Calculated properties

HfZrO4 [Pc], Si on Hf's site next to Si on Hf's site, polar orthorhombic phase, Hf and Zr in alternate (001) planes, charge +1, spin 1/2, about C1 symmetry by PBEsol on HSE06 geometries (remark: a lower, rearranged state exists) => net spin on all the Hf atoms 0.00 electrons, net spin on all the O atoms 1.02 electrons, net spin on all the Si atoms -0.01 electrons, net spin on all the Zr atoms -0.01 electrons
zircon-type hafnium silicate, lanthanum–phosphorus complex (La_Hf–P_Si), q = +1, S = 1/2, approximately C_2v symmetry by PBEsol on HSE06 geometries (remark: not a gapped ground state in this method) => net spin on all the Hf atoms -0.02 electrons, net spin on all the La atoms 0.02 electrons, net spin on all the O atoms 1.02 electrons, net spin on all the P atoms 0.00 electrons, net spin on all the Si atoms -0.01 electrons
HfO2 [Pca21], Sc on Hf's site next to Ta on Hf's site, charge -1, spin 1/2, about C1 symmetry by HSE (remark: the electron may be partly the host's own) => net spin on all the Hf atoms 0.06 electrons, net spin on all the O atoms 0.23 electrons, net spin on all the Sc atoms 0.00 electrons, net spin on all the Ta atoms 0.71 electrons